When LaMn2Si2 (I4/mmm, tetragonal) (+3% strain applied along the [110] axis) is calculated with DFT-PBE, the net spin moment is 0.73 μ_B/atom. Measurements on unstrained LaMn2Si2 (ThCr2Si2 type, I4/mmm) find a saturation moment per atom of 0.616 μB (powder, 4.2 K, at 20 kOe, Faraday method). When MoReS3Se (P3m1, trigonal) is calculated with PBE+D3(BJ), the net spin moment is 0.08 μ_B/atom. When MnFeCr4S8 (F-43m) (-1% uniaxial strain along [110]) is calculated with DFT-PBEsol (remark: not the ground state), the net spin moment is 1.44 μ_B/atom. When HfZrNiGe4 (Cmcm) is calculated with DFT-PBE, the net spin moment is 0.00 μ_B/atom. We ran DFT-PBE on FeO (ferrous oxide) (P4_2/mmc, tetragonal) (remark: not the ground state) and found that its net spin moment is 1.10 μ_B/atom. When PtCoNi2B2 (Fmm2, orthorhombic) is calculated with DFT-r2SCAN, the net spin moment is 0.23 μ_B/atom. When FePt2Ni (P4/mmm) (-2% uniaxial strain along [001]) is calculated with DFT-PBEsol, the net spin moment is 1.16 μ_B/atom. We ran DFT (LDA) on Co3Pt2Cu3 (P4mm, tetragonal) (strained +3.6% in shear between [001] and [110]) and found that its net spin moment is 0.68 μ_B/atom. When Mo2VReS8 (P-6m2, hexagonal) (-1% isotropic strain within the (0001) plane) is calculated with PBE+D3(BJ), the net spin moment is 0.05 μ_B/atom. We ran WC on SrPbRu2O6 (I-42m, tetragonal) ((110) plane strained biaxially by +2%, remaining dimensions unchanged) and found that its net spin moment is 0.32 μ_B/atom. When CoPt2Cu (Pmmm, orthorhombic) is calculated with DFT-PBE, the net spin moment is 0.65 μ_B/atom. We ran DFT-PBEsol on Co3Ni4Sn4 (P3m1) and found that its net spin moment is 0.03 μ_B/atom. We ran DFT-PBE on CrTiCN (Pmmm) (+2.4% biaxial strain in the (001) plane) and found that its net spin moment is 0.00 μ_B/atom. We ran rSCAN on BiFeO3 (BFO) (P4mm, tetragonal) and found that its net spin moment is 0.00 μ_B/atom. As measured, BiFeO3 (perovskite) has a saturation moment per atom of 0.01 μB (in a saturating field, 5 K, weak ferromagnetism of canted antiferromagnet, epitaxial film, SQUID magnetometry). When FeCoPd (I4mm, tetragonal) is calculated with DFT-PBEsol, the net spin moment is 1.58 μ_B/atom. When Mn4HgPb (P-6m2, hexagonal) (-1.2% isotropic strain within the (10-10) plane) is calculated with DFT-PBEsol, the net spin moment is 0.04 μ_B/atom.